{"compound": "Ti₆Al₂P", "space_group": "P-62m, no. 189", "system": "neutral Al(Ti) (14-fold site), 54-atom cell, chemical potentials of the pure elements", "method": "DFT-HSE06", "remark": "doubtful: it includes the strain energy of another functional's geometry", "formation energy [eV]": 0.39}
{"compound": "POF", "space_group": "P2₁, no. 4", "system": "neutral V(F), 36-atom cell, chemical potentials of the pure elements", "method": "r2SCAN+D3(BJ)", "formation energy [eV]": 4.69}
{"compound": "In₄Al₂P₅Sb", "space_group": "P1, no. 1", "system": "neutral Al(In) (site 4 of 4), 48-atom cell, chemical potentials of the pure elements", "method": "PET-OMAD-S (machine-learned potential)", "formation energy [eV]": -0.61}
{"compound": "ScHfZr₂N₄", "space_group": "P2/m, no. 10", "system": "neutral Cᵢ, 32-atom cell, chemical potentials of the pure elements", "method": "PET-OMAD-S (machine-learned potential)", "formation energy [eV]": 4.78}
{"compound": "Pd5Au2Al", "space_group": "I4/mmm", "system": "neutral Pd vacancy (next to 4 Al and 8 Pd), 32-atom cell, from the pure elements", "method": "PET-OMat-S (machine-learned potential)", "formation energy [eV]": 0.89}
{"compound": "InBi₃Te₄", "space_group": "I4/mmm, no. 139", "system": "neutral V(In), 40-atom cell, chemical potentials of the pure elements", "method": "DFT-r2SCAN", "formation energy [eV]": 0.16}
{"compound": "Y₆In₂CO", "space_group": "Fm-3m, no. 225", "system": "neutral In(Y), 30-atom cell, chemical potentials of the pure elements", "method": "DFT-r2SCAN", "formation energy [eV]": 1.72}
{"compound": "CrCo₂Ga", "space_group": "P4/mmm, no. 123", "system": "neutral V(Cr), 32-atom cell, chemical potentials of the pure elements", "method": "DFT-r2SCAN", "formation energy [eV]": 2.30}
{"compound": "K₂Y₄Cu₄Se₉", "space_group": "C2/m, no. 12", "system": "neutral Cuᵢ, 38-atom cell, chemical potentials of the pure elements", "method": "SG4", "remark": "doubtful: it includes the strain energy of another functional's geometry", "formation energy [eV]": 1.08}
{"compound": "Pb₆SSe₂Te₃", "space_group": "P3m1, no. 156", "system": "neutral Se(Te) (site 1 of 3), 36-atom cell, chemical potentials of the pure elements", "method": "optB86b-vdW", "remark": "doubtful: it includes the strain energy of another functional's geometry", "formation energy [eV]": -0.27}
{"compound": "UCd₂O₅", "space_group": "C2/c, no. 15", "system": "neutral Uᵢ, 32-atom cell, chemical potentials of the pure elements", "method": "DFT-HSE06", "remark": "doubtful: it includes the strain energy of another functional's geometry", "formation energy [eV]": -6.56}
{"compound": "In5GaS8", "space_group": "I-4", "system": "neutral In interstitial, 28-atom cell, from the pure elements", "method": "DFT-PBEsol", "formation energy [eV]": 1.03}